First-principles data

With r²SCAN+rVV10, we obtain for Zn substituting for B in LiBC4N4 [P-43m] (1 in 4) a total spin magnetic moment of the cell of 1 μB and a maximum local spin moment of 0.108 μB. Calculations on the Ir_V defect in mcbirneyite (copper(II) orthovanadate) (1 of 4 replaced) with optPBE-vdW (remark: doubtful: the moment doesn't fit the electron count, so bands are partly filled on this k-mesh) yield a total spin magnetic moment of the cell of 1.625 μB and a maximum local spin moment of 0.509 μB. Calculations on the neutral V_Hf defect in HfTiFeIr [F-43m, cubic] (32-site supercell) with SCAN+rVV10 (remark: doubtful: a reported test of magnetic order or of stability may not show what is said of it) yield a total spin magnetic moment of the cell of 5.263 μB. Calculations on the Br_S defect in a sheet of Mo2SSe2Te (25% Br-doped) with DFT-PBEsol (remark: doubtful) yield a total spin magnetic moment of the cell of 0.500 μB and a maximum local spin moment of 0.138 μB. With HSE12s, we obtain for Cr substituting for Sb in famatinite Cu3SbS4 [I-42m] (1 in 4) a total spin magnetic moment of the cell of 1.332 μB and a maximum local spin moment of 2.675 μB. Calculations on the Re_Ge defect in Ag2GeS3 [Cmc2_1, orthorhombic] (16.7% Re-doped) with DFT-PBEsol (remark: doubtful: the moment doesn't fit the electron count, so bands are partly filled on this k-mesh) yield a total spin magnetic moment of the cell of 0.750 μB and a maximum local spin moment of 0.332 μB. With DFT-PBEsol, we obtain for the neutral Cu_i defect in GdTlS2 [R-3m, rhombohedral] (28-site supercell) a total spin magnetic moment of the cell of 48 μB and a maximum local spin moment of 6.861 μB. With DFT-PBEsol, we obtain for the neutral V_Ge defect (6-fold site) in Sn3Ge2SiN8 [R3m, rhombohedral] (56-site supercell) (remark: doubtful: the moment doesn't fit the electron count, so bands are partly filled on this k-mesh) a total spin magnetic moment of the cell of 3.728 μB and a maximum local spin moment of 0.311 μB. With DFT-PBEsol, we obtain for the neutral Rb_i defect in RbCl2 [I4/mmm, tetragonal] (30-site supercell) (remark: doubtful) a total spin magnetic moment of the cell of 1 μB. With DFT-HSE06, we obtain for the Mn_Co defect (next to 6 Co, 2 Ir and 4 W) in WIrCo2 [Ama2, orthorhombic] (1 of 16 replaced) (remark: doubtful) a total spin magnetic moment of the cell of 20.45 μB. With DFT-PBEsol, we obtain for Te substituting for Si (site 1 of 3) in 6H-SiC [P63mc] (1 in 24) (remark: doubtful) a total spin magnetic moment of the cell of 0.336 μB and a maximum local spin moment of 0.019 μB. With DFT-PBEsol, we obtain for In substituting for V in CaV2O5 [Pmmn] (1 in 8) (remark: not the ground state) a total spin magnetic moment of the cell of 6 μB and a maximum local spin moment of 0.708 μB. Calculations on the N_S defect (site 3 of 7) in a sheet of ordered WS1.4Se0.6 (1 of 14 replaced) with DFT-PBEsol (remark: doubtful) yield a total spin magnetic moment of the cell of 0.333 μB and a maximum local spin moment of 0.062 μB. Calculations on the O_F defect in Rb2CaZnF6 [Fm-3m, cubic] (1 of 24 replaced) with DD-RSH-CAM yield a total spin magnetic moment of the cell of 1 μB. Calculations on a neutral Mg vacancy (site 2 of 3) in Mg6CdZnS8 [P4/mmm] (32-atom cell) with PBEsol+U (remark: doubtful: the moment doesn't fit the electron count, so bands are partly filled on this k-mesh) yield a total spin magnetic moment of the cell of 1.569 μB and a maximum local spin moment of 0.129 μB. With DFT (LDA), we obtain for the Bi_Mg defect in magnesium peroxide [Pa-3, cubic] (1 of 16 replaced) a total spin magnetic moment of the cell of 1 μB and a maximum local spin moment of 0.483 μB. With BEEF-vdW, we obtain for the Cd_Ga defect in silver gallium oxide [Pna2_1, orthorhombic] (1 of 8 replaced) (remark: doubtful) a total spin magnetic moment of the cell of 0.004 μB and a maximum local spin moment of 0.003 μB. With N12, we obtain for Zn substituting for In (site 2 of 2) in Gd3InO6 [R-3] (1 in 4) a total spin magnetic moment of the cell of 83 μB and a maximum local spin moment of 6.736 μB. With PBEsol+D3, we obtain for the neutral P_Ga defect (site 1 of 2) in famatinite-type In0.25Ga0.75P (32-site supercell) (remark: doubtful) a total spin magnetic moment of the cell of 0.220 μB and a maximum local spin moment of 0.036 μB. Calculations on the Si_Ga defect (site 3 of 8) in ordered GaSe0.625S0.375 [P3m1, trigonal] (12.5% Si-doped) with rev-vdW-DF2 (remark: doubtful) yield a total spin magnetic moment of the cell of 0.265 μB and a maximum local spin moment of 0.038 μB. With r²SCAN+D3(BJ)-ATM, we obtain for the neutral V_Se defect (site 3 of 4) in Hf3Zr2S6Se4 [P3m1, trigonal] (45-site supercell) a total spin magnetic moment of the cell of 1.957 μB and a maximum local spin moment of 0.309 μB. With r²SCAN+D3(BJ), we obtain for the Ga_Zr defect in Hf2Zr2VS10 [C2/m, monoclinic] (1 of 4 replaced) a total spin magnetic moment of the cell of 1 μB and a maximum local spin moment of 0.964 μB. Calculations on Bi substituting for Te (site 2 of 3) in Cd4HgSe2Te3 [Cm] (1 in 9) with MS-B86bl (remark: doubtful: the moment doesn't fit the electron count, so bands are partly filled on this k-mesh) yield a total spin magnetic moment of the cell of 0.556 μB and a maximum local spin moment of 0.091 μB. With DFT-r2SCAN, we obtain for the Pd_Cd defect in hawleyite (cadmium sulfide) (1 of 16 replaced) a total spin magnetic moment of the cell of 2 μB and a maximum local spin moment of 0.917 μB. Calculations on the Ti_Fe defect in ferric oxide [R-3c, rhombohedral] (1 of 16 replaced) with HSEsol yield a total spin magnetic moment of the cell of 54 μB and a maximum local spin moment of 4.108 μB. Calculations on the neutral V_O defect (site 2 of 3) in KH3Cu2P2O8F2 [C2/m, monoclinic] (36-site supercell) with DFT-r2SCAN yield a total spin magnetic moment of the cell of 4 μB and a maximum local spin moment of 0.731 μB. With DFT-r2SCAN, we obtain for the neutral V_Ga defect (site 2 of 4) in ordered In0.2Ga0.8P [R3m, rhombohedral] (30-site supercell) (remark: doubtful) a total spin magnetic moment of the cell of 0.938 μB and a maximum local spin moment of 0.246 μB. With DFT-PBEsol, we obtain for the Nb_Ta defect in M'-gadolinium tantalate (1 of 4 replaced) a total spin magnetic moment of the cell of 28 μB and a maximum local spin moment of 6.871 μB. With r²SCAN+D4, we obtain for the neutral V_Zn defect (site 1 of 4) in Zn6S5Te [R3, rhombohedral] (24-site supercell) (remark: doubtful: the moment doesn't fit the electron count, so bands are partly filled on this k-mesh) a total spin magnetic moment of the cell of 1.75 μB and a maximum local spin moment of 0.372 μB. Calculations on the neutral Co_Ir defect in TaIrCoAl [R3m, rhombohedral] (32-site supercell) with DFT-PBEsol yield a total spin magnetic moment of the cell of 0.001 μB and a maximum local spin moment of 1.321 μB. Calculations on the Cu_Al defect in alpha-alumina (1 of 16 replaced) with DFT-PBEsol yield a total spin magnetic moment of the cell of 1.999 μB and a maximum local spin moment of 0.890 μB. Calculations on the Fe_Zn defect (site 1 of 3) in CdZn5Se6 [C222, orthorhombic] (1 of 10 replaced) with TASK yield a total spin magnetic moment of the cell of 4 μB and a maximum local spin moment of 3.563 μB.